- Ti3AlC(001)/a-HfO2/Ti3AlC(001) MIM structure, Al atom (bonded to 8 Ti at 2.65 to 2.92 Å and 1 Hf at 3.13 Å; in the electrode's outer plane) in a stack: PBEsol ΔSCF on r2SCAN geometries (remark: atoms' shifts narrowly missed their lab check; one small model of the interface; the stack's own moments are left out) E_B(Al 2p) relative to E_F, calibrated to one measured peak 72.14 eV
- sandwich of non-crystalline Al2O3 between TiN(001) slabs (oxygen content raised by 5.2 atoms per nm²), added Al atom (bonded to 5 O at 1.84 to 2.02 Å and 1 N at 2.04 Å; 2.0 Å into the amorphous Al2O3 from the electrode's outer plane) at Al on Ti's site (2.0 Å into the amorphous Al2O3 from the electrode's outer plane) in a stack: LAK ΔSCF on r2SCAN geometries (remark: atoms' shifts narrowly missed their lab check; one small model of the interface; the stack has a lower, rebuilt form; includes a wider rearrangement of the stack; atoms move off their sites; the oxide's binding energies are probably too high) E_B(Al 2p) relative to E_F, calibrated to one measured peak 74.52 eV
- sandwich of non-crystalline HfO2 between TiN(001) slabs (oxygen content raised by 5.2 atoms per nm²), added Al atom (bonded to 2 O at 1.77 to 1.81 Å and 2 N at 1.86 to 1.90 Å; 0.9 Å outside the electrode's outer plane) at Al on Ti's site (0.9 Å outside the electrode's outer plane) in a stack: PBEsol ΔSCF on r2SCAN geometries (remark: atoms' shifts narrowly missed their lab check; one small model of the interface; the stack has a lower, rebuilt form; includes a wider rearrangement of the stack; atoms move off their sites; the oxide's binding energies are probably too high) E_B(Al 2p) relative to E_F, calibrated to one measured peak 73.50 eV